Computed values

RPBE gives an ordered alloy with As on 1 of 8 P sites in InP in F-43m (neutral In8P7As cell of symmetry F-43m, in shear on (111) along [11-2], other stresses relaxed) a shear component of the Cauchy stress at an imposed shear strain of 1.4% of 0.33 GPa, a shear component of the Cauchy stress at an imposed shear strain of 3.5% of 0.79 GPa, a shear component of the Cauchy stress at an imposed shear strain of 7% of 1.49 GPa, a shear component of the Cauchy stress at an imposed shear strain of 10.5% of 2.09 GPa, a shear component of the Cauchy stress at an imposed shear strain of 14% of 2.61 GPa and a shear component of the Cauchy stress at an imposed shear strain of 17.5% of 3.04 GPa.